Computed values

MgZnS2 (Pna2_1) was studied in r2SCAN, where its Mg RMS displacement per axis at 0 K equals 0.059 Å, its Zn RMS displacement per axis at 0 K equals 0.048 Å and its S RMS displacement per axis at 0 K equals 0.052 Å.

Within r2SCAN+rVV10 and r2SCAN, Mg2Sn2As3P (C2) is found to have a frequency of the most intense Raman mode of 192 cm-1, a percentage share of the strongest Raman line in the spectrum's area of 28, a Raman efficiency of the strongest peak of 2700 ×10⁻⁹ per cm per sr, a sum of the scattering efficiencies of all Raman lines of 9600 ×10⁻⁹ per cm per sr and an average electronic permittivity εel of 9.22.

Ca2ZnAsP (Cmc2_1) was studied in r2SCAN, where its largest longitudinal component of the piezoelectric stress tensor in any direction equals 0.70 C m⁻², its maximum longitudinal piezoelectric coefficient d33* equals 13.7 pC/N, its maximum shear piezoelectric coefficient d equals 22.2 pC/N, its hydrostatic piezoelectric strain coefficient (magnitude) equals 2.5 pC/N, its maximum longitudinal piezoelectric voltage coefficient g33* equals 85.1 mV m/N and its (k_t²)_max equals 4.1 %.

Within r2SCAN+rVV10, BaLaCuSe3 (Pnma) is found to have a cv at 298 K of 0.252 J/g·K.

BaAg2SnS4 (I222) (T/K = 300) was studied in r2SCAN, where its third-order anharmonic force in classically sampled thermal configurations as a percent of the harmonic force equals 22, its four-phonon share of heat-carrying phonon scattering in per cent equals 26 and its off-diagonal contribution to lattice thermal conductivity in percent equals 19.

delafossite CuInO2 (R-3m) was studied in HSE06 + spin-orbit coupling, where its undoped thermopower at 900 K with ∇T along a equals -476 μV/K and its Seebeck tensor component Scc at 900 K without doping equals -878 μV/K.

Negative charge carriers (e⁻) in beta-GaN was studied in PBEsol on HSE06 bands, where its phonon cutoff energy equals 91 meV.

Within r2SCAN + spin-orbit coupling, holes in Ba3WO6 (R-3) (remark: The holes are so heavy that they may hop rather than move in bands, which the calculation assumes) is found to have a maximum power factor divided by relaxation time at 300 K of 8.8 ×10¹⁰ W/(m K² s), a maximum power factor divided by relaxation time at 600 K of 13 ×10¹⁰ W/(m K² s) and a maximum power factor divided by relaxation time at 900 K of 14 ×10¹⁰ W/(m K² s).

Negative charge carriers (e⁻) in orthorhombic Ca2Ge was studied in r2SCAN + spin-orbit coupling (remark: The undoped crystal's own electrons and holes change the coefficient by 10 μV/K or more up to 10¹⁸ per cm³ at 600 K and up to 10¹⁹ at 900 K, and the second set's often at heavier doping and lower temperature too. Those values hang on the gap, and on giving electrons and holes the same relaxation time. r2SCAN usually makes a gap too narrow. HSE06 gives these bands a gap of 0.74 eV), where its thermopower S with 1e+18 carriers/cm³ at 600 K equals -487 μV/K, its thermopower S with 1e+19 carriers/cm³ at 600 K equals -306 μV/K, its thermopower S with 1e+20 carriers/cm³ at 600 K equals -161 μV/K and its thermopower S with 1e+21 carriers/cm³ at 600 K equals -80 μV/K.

Ti3TaAl2C2 (P3m1) was studied in PBEsol + spin-orbit coupling, where its resistivity temperature coefficient α at 300 K equals 0.43 % per K, its specific electrical resistance at 77 K equals 1.5 μΩ-cm, its 8 nm wire resistivity at 300 K along the best of three axes equals 30 μΩ-cm, its current-weighted electron mean free path at 300 K equals 11 nm, its τ_Drude (300 K) equals 24 fs and its Wiedemann–Franz estimate of κe at T = 300 K equals 36 W/m·K.

Within r2SCAN + spin-orbit coupling, negative charge carriers (e⁻) in InAlF4 (C2/c) is found to have a thermopower S with 1e+18 carriers/cm³ at 300 K of -623 μV/K, a thermopower S with 1e+19 carriers/cm³ at 300 K of -424 μV/K, a thermopower S with 1e+20 carriers/cm³ at 300 K of -226 μV/K and a thermopower S with 1e+21 carriers/cm³ at 300 K of -49 μV/K.

Negative charge carriers (e⁻) in Ru2ZrSi (Fm-3m) was studied in r2SCAN + spin-orbit coupling (remark: The undoped crystal's own electrons and holes change the coefficient by 10 μV/K or more up to 10¹⁹ per cm³ at 600 K and up to 10²⁰ at 900 K, and the second set's often at heavier doping and lower temperature too. Those values, of which some even have their sign reversed, hang on the gap, and on giving electrons and holes the same relaxation time. HSE06 gives these bands a gap of 0.89 eV), where its maximum power factor divided by relaxation time at 300 K equals 40 ×10¹⁰ W/(m K² s), its maximum power factor divided by relaxation time at 600 K equals 82 ×10¹⁰ W/(m K² s) and its maximum power factor divided by relaxation time at 900 K equals 110 ×10¹⁰ W/(m K² s).

Within r2SCAN, Na2Mg2RuH8 (Pbam) is found to have an energy above the hull (EAH) of 0.0 meV atom⁻¹, a cohesive energy of 2.74 eV per atom and a theoretical density of 2.49 g/cm³.

Within r2SCAN, Ba2GeO4 (P2_1/c) is found to have a cell volume per atom of 17 Å³/atom.

Within r2SCAN, Sr2Al2GeO7 (P2_1) (T/K = 300) is found to have a phonon thermal conductivity in the a direction inside one 100 nm grain of 1.9 W/m·K, a single-grain lattice thermal conductivity κl (b axis, 100 nm grain) of 2.5 W/m·K and a single-grain lattice thermal conductivity κl (c axis, 100 nm grain) of 2.4 W/m·K.

Holes in Ag3ZrF7 (Cm) was studied in HSE06 + spin-orbit coupling (remark: The holes are so heavy that they may hop rather than move in bands, which the calculation assumes), where its thermopower S with 1e+18 carriers/cm³ at 600 K equals 852 μV/K, its thermopower S with 1e+19 carriers/cm³ at 600 K equals 654 μV/K, its thermopower S with 1e+20 carriers/cm³ at 600 K equals 456 μV/K and its thermopower S with 1e+21 carriers/cm³ at 600 K equals 256 μV/K.